Calculated properties

amorphous HfO<sub>2</sub> surface with an OH density of 6.7 nm⁻², reaction O-H* + HfCp2Me2 → O-Hf(C5H5)Me2* + CpH (HfCp2Me2 = bis(cyclopentadienyl)dimethylhafnium) at a full inhibitor layer of trimethoxy(propyl)silane (bound by Si(nPr)(OMe)3 + H* → SiC5H13O2* + CH4O; 2.5 per nm²), less one molecule per cell,, 1.19 nm² periodic slab model; rev-vdW-DF2//r2SCAN+rVV10 (remark: not checked against measurements; from a constrained structure, not a true saddle; one patch of a glass that a learned potential made); apparent barrier (transition state vs. separated reactants) 1.89 eV; activation barrier relative to the adsorbed state 2.81 eV; change in transition-state energy due to the inhibitor (inhibited − uninhibited, most favorable site on each) 1.66 eV
bare TiN(100), reaction MoOCl4 → MoOCl3* + Cl* at a full inhibitor layer of pyridine (bound by pyridine → C5H4N* + ½ H2; 4.5 per nm²), 1.78 nm² cell; rev-vdW-DF2//r2SCAN+rVV10 (remark: not checked against measurements; its electronic state is in doubt); apparent barrier (transition state vs. separated reactants) -1.30 eV; change in transition-state energy due to the inhibitor (inhibited − uninhibited, most favorable site on each) 3.17 eV
amorphous SiO<sub>2</sub> surface with an OH density of 4.1 nm⁻², reaction Ru(tmm)(CO)3 → Ru(tmm)(CO)2* + CO (Ru(tmm)(CO)3 = tricarbonyl(trimethylenemethane)ruthenium) at a full inhibitor layer of trimethoxy(propyl)silane (bound by Si(nPr)(OMe)3 + H* → SiC5H13O2* + CH4O; 2.8 per nm²), less one molecule per cell,, 1.45 nm² periodic slab model; r2SCAN+rVV10 (remark: not checked against measurements; an unconfirmed saddle; one patch of a glass that a learned potential made; the slab has a lower form); apparent barrier (transition state vs. separated reactants) 1.03 eV; activation barrier relative to the adsorbed state 1.87 eV; change in transition-state energy due to the inhibitor (inhibited − uninhibited, most favorable site on each) 0.00 eV
amorphous Al2O3 with 7.2 OH per nm², reaction [C2H5S]* + MoO2Cl2 → Cl* + [C2H5S]MoO2Cl at a full inhibitor layer of ethanethiol (bound by EtSH + OH* → C2H5S* + H2O; 4.5 per nm²), 1.11 nm² cell; optB88-vdW//r2SCAN+rVV10 (remark: not checked against measurements; one patch of a glass that a learned potential made; the slab has a lower form); apparent barrier (transition state vs. separated reactants) -0.50 eV; activation barrier relative to the adsorbed state 0.51 eV; reaction energy from the separated reactants to the adsorbed products -1.05 eV; E(separated products) − E(separated reactants) -0.10 eV
amorphous Ta2O5 with 4.7 OH per nm², reaction [C2H5O]* + MoCl5 → Cl* + [C2H5O]MoCl4 at a full inhibitor layer of ethanol (bound by EtOH + OH* → C2H5O* + H2O; 4.7 per nm²), less one molecule per cell,, 1.27 nm² cell; optB88-vdW//r2SCAN+rVV10 (remark: not checked against measurements; from a constrained structure, not a true saddle; one patch of a glass that a learned potential made; the slab has a lower form; the top may be a constrained point on the way into the layer); apparent barrier (transition state vs. separated reactants) -0.49 eV
Mo(110) + (2×1)-O(3-fold hollow) at θ = 1/2, reaction Hf(NMe2)4 → Hf(NMe2)3* + NMe2* (Hf(NMe2)4 = tetrakis(dimethylamido)hafnium), 1.12 nm² periodic slab model; optB88-vdW//r2SCAN+rVV10 (remark: r2SCAN+rVV10 missed its lab check on barriers; from a constrained structure, not a true saddle); apparent barrier (transition state vs. separated reactants) 0.06 eV
model Ru native oxide: disordered RuO<sub>2</sub> overlayer on Ru(0001), 3.8 OH per nm², reaction O-[C4H12NSi]* + MoCl5 → O-MoCl4* + [C4H12NSi]Cl* at a full inhibitor layer of bis(dimethylamino)dimethylsilane (bound by SiMe2(NMe2)2 + H* → SiC4H12N* + C2H7N; 1.9 per nm²), less one molecule per cell,, 1.57 nm² periodic slab model; r2SCAN+rVV10 (remark: not checked against measurements; a lower path may exist; from a constrained structure, not a true saddle; one patch of a glass that a learned potential made); apparent barrier (transition state vs. separated reactants) 2.24 eV
Si(100)-p(2×2) (bare surface, buckled dimers), reaction Si3H8 → Si2H5* + SiH3*, 1.18 nm² periodic slab model; r2SCAN+rVV10 (remark: this method missed its lab check on barriers; a higher saddle may lie on the way; a lower path may exist); apparent barrier (transition state vs. separated reactants) -0.79 eV; maximum activation energy from any minimum along the reaction path 1.67 eV
amorphous Si<sub>3</sub>N<sub>4</sub> with surface densities of 4.3 NH<sub>2</sub> and 4.3 NH per nm², reaction [C5H7O2]* + Ru(EtCp)2 → EtCp* + [C5H7O2]Ru(EtCp) (Ru(EtCp)2 = bis(ethylcyclopentadienyl)ruthenium) at a full inhibitor layer of acetylacetone (enol) (bound by Hacac + NH2* → C5H7O2* + NH3; 3.4 per nm²), less one molecule per cell,, 1.16 nm² periodic slab model; optB88-vdW//r2SCAN+rVV10 (remark: not checked against measurements; from a constrained structure, not a true saddle; its edge-sharing tetrahedra may be unusually reactive; one patch of a glass that a learned potential made; the slab has a lower form); apparent barrier (transition state vs. separated reactants) 5.36 eV; activation barrier relative to the adsorbed state 6.45 eV
bare W(110), reaction HfCp(NMe2)3 → Hf(C5H5)(NMe2)2* + NMe2* (HfCp(NMe2)3 = (cyclopentadienyl)tris(dimethylamido)hafnium) at a full inhibitor layer of octylphosphonic acid (bound by OctPO3H2 → PC8H18O3* + ½ H2; 5.4 per nm²), 1.48 nm² cell; r2SCAN+rVV10 (remark: not checked against measurements; a structure isn't fully relaxed; a surface atom is drawn up, over an unknown barrier; from a constrained structure, not a true saddle; its electronic state is in doubt); apparent barrier (transition state vs. separated reactants) 13.36 eV; activation barrier relative to the adsorbed state 13.93 eV; change in transition-state energy due to the inhibitor (inhibited − uninhibited, most favorable site on each) 16.33 eV
amorphous TiO<sub>2</sub> surface with an OH density of 4.1 nm⁻², reaction O-H* + Ru(tmm)(CO)3 → O-Ru(CO)3(tmm·H)* (Ru(tmm)(CO)3 = tricarbonyl(trimethylenemethane)ruthenium) at a full inhibitor layer of 3-hexyne (bound by hexyne + H* → C6H11*; 2.7 per nm²), 1.46 nm² periodic slab model; rev-vdW-DF2//r2SCAN+rVV10 (remark: not checked against measurements; one patch of a glass that a learned potential made); apparent barrier (transition state vs. separated reactants) 1.68 eV; activation barrier relative to the adsorbed state 2.07 eV; change in transition-state energy due to the inhibitor (inhibited − uninhibited, most favorable site on each) 1.33 eV; reaction energy from the separated reactants to the adsorbed products 0.70 eV
bare Ru(0001) slab, reaction Ru(EtCp)(NC4H4) → C11H12NRu* + H* (by C-H scission; Ru(EtCp)(NC4H4) = (ethylcyclopentadienyl)(pyrrolyl)ruthenium) at a full inhibitor layer of aniline (bound by aniline → C6H6N* + ½ H2; 1.9 per nm²), 1.57 nm² periodic slab model; r2SCAN+rVV10 (remark: not checked against measurements; a spectator ligand has slipped on or left its metal; the inhibitors move aside, over an unknown barrier); apparent barrier (transition state vs. separated reactants) -1.05 eV; activation barrier relative to the adsorbed state 0.73 eV; change in transition-state energy due to the inhibitor (inhibited − uninhibited, most favorable site on each) 2.40 eV
Cu<sub>2</sub>O(100) with 5.6 bridging OH per 100 Å² (model for the native oxide on copper), reaction [C4H9O3P]H* + Ru(EtCp)2 → [C4H9O3P]Ru(EtCp)* + EtCpH (Ru(EtCp)2 = bis(ethylcyclopentadienyl)ruthenium) at a full inhibitor layer of butylphosphonic acid (bound by BuPO3H2 + OH* → PC4H10O3* + H2O; 5.6 per nm²), less one molecule per cell,, 1.43 nm² periodic slab model; optB88-vdW//r2SCAN+rVV10 (remark: not checked against measurements; from a constrained structure, not a true saddle; the reference layer relaxed to a lower form); apparent barrier (transition state vs. separated reactants) 4.34 eV; activation barrier relative to the adsorbed state 5.32 eV
silicon oxycarbide (amorphous, 9 at% C, 0 at% H, model formula Si<sub>42</sub>C<sub>10</sub>O<sub>64</sub>), reaction Si-O + HCl → Si-Cl + H-O of one molecule with one Si-O bond, at one 1.68 Å bond selected for a low product energy, attacked Si coordinated by 3 O and 1 C, leaving O by 2 Si, Si–O–Si angle 125°; r2SCAN on r2SCAN+rVV10 geometries (remark: barely checked against measurements; the glass is a bond-switching model; probably about 0.2 eV too low, to judge by coupled cluster on molecules); transition-state energy relative to the gas-phase molecule and pristine glass 0.49 eV; reaction barrier measured from the molecule's most stable state beside the bond 0.72 eV
hydroxylated m-ZrO<sub>2</sub>(-111) slab carrying 4.5 bridging OH per nm², reaction Ru(tmm)(CO)3 → Ru(tmm)(CO)2* + CO (Ru(tmm)(CO)3 = tricarbonyl(trimethylenemethane)ruthenium) at a full inhibitor layer of butylphosphonic acid (bound by BuPO3H2 + OH* → PC4H10O3* + H2O; 4.5 per nm²), less one molecule per cell,, 1.33 nm² periodic slab model; r2SCAN+rVV10 (remark: not checked against measurements; a surface atom is drawn up, over an unknown barrier; from a constrained structure, not a true saddle; the reference layer relaxed to a lower form); apparent barrier (transition state vs. separated reactants) 5.69 eV; activation barrier relative to the adsorbed state 6.28 eV; change in transition-state energy due to the inhibitor (inhibited − uninhibited, most favorable site on each) 4.99 eV
bare Pt(111) slab, reaction Mo(NMe2)4 → C8H23MoN4* + H* (by C-H scission; Mo(NMe2)4 = tetrakis(dimethylamido)molybdenum), 1.07 nm² periodic slab model; rev-vdW-DF2//r2SCAN+rVV10 (remark: r2SCAN+rVV10 missed its lab check on barriers; its electronic state is in doubt); apparent barrier (transition state vs. separated reactants) -2.71 eV
bare Cu(111) slab, reaction Hf(OiPr)4 → Hf(OiPr)3* + OiPr* (Hf(OiPr)4 = tetraisopropoxohafnium) at a full inhibitor layer of aniline (bound by aniline → C6H6N* + ½ H2; 5.4 per nm²), less one molecule per cell,, 1.48 nm² periodic slab model; rev-vdW-DF2//r2SCAN+rVV10 (remark: not checked against measurements; from a constrained structure, not a true saddle); apparent barrier (transition state vs. separated reactants) 2.80 eV; activation barrier relative to the adsorbed state 3.59 eV; change in transition-state energy due to the inhibitor (inhibited − uninhibited, most favorable site on each) 3.59 eV
amorphous organosilicate dielectric (SiCOH) with a CH<sub>2</sub> bridge fraction of 0.25 (model composition Si<sub>32</sub>C<sub>16</sub>O<sub>48</sub>H<sub>32</sub>), reaction Si-O + HCl → Si-Cl + H-O of one molecule with one Si-O bond, site selected as typical, Si–O distance 1.62 Å, first shell of 3 O and 1 C for the attacked Si and 2 Si for the leaving O, Si–O–Si = 142°; r2SCAN+rVV10 (remark: barely checked against measurements; the glass is a bond-switching model; probably about 0.2 eV too low, to judge by coupled cluster on molecules; the highest of 2 saddles; the attacked bond doesn't fully break; a higher saddle may lie on the way); transition-state energy relative to the gas-phase molecule and pristine glass 1.90 eV; reaction barrier measured from the molecule's most stable state beside the bond 2.14 eV
H-terminated GaN(0001), reaction SiH2(g) + H* → SiH3* (insertion in a surface bond) at a surface Ga atom, three out of four top-layer atoms carry H, 1.05 nm² simulation cell; rev-vdW-DF2//r2SCAN+rVV10 (remark: not checked against measurements; a structure isn't fully relaxed); apparent activation energy (TS relative to the separated reactants) -1.26 eV
GeS<sub>2</sub> glass, reaction Ge-S + HF → Ge-F + H-S of one molecule with one Ge-S bond, single typical site: bond length 2.27 Å, Ge under attack with 4 S neighbors, departing S with 2 Ge neighbors and a bond angle of 82°; r2SCAN+rVV10 (remark: barely checked against measurements; a learned potential made the glass; probably about 0.2 eV too low, to judge by coupled cluster on molecules); transition-state energy relative to the gas-phase molecule and pristine glass 0.94 eV; reaction barrier measured from the molecule's most stable state beside the bond 1.25 eV
a-SiCN:H with 39 at.% H (modeled as Si<sub>36</sub>N<sub>22</sub>C<sub>28</sub>H<sub>54</sub>), reaction Si-C + HF → Si-F + H-C of one molecule with one Si-C bond, for one representative 1.89 Å Si–C bond, attacked Si coordinated by 3 N and 1 C, leaving C by 2 H and 2 Si, at 107°, 110° and 115° to the breaking bond; rev-vdW-DF2 on r2SCAN+rVV10 geometries (remark: barely checked against measurements; the glass is a bond-switching model; probably about 0.2 eV too low, to judge by coupled cluster on molecules); transition-state energy relative to the gas-phase molecule and pristine glass 1.68 eV; reaction barrier measured from the molecule's most stable state beside the bond 2.04 eV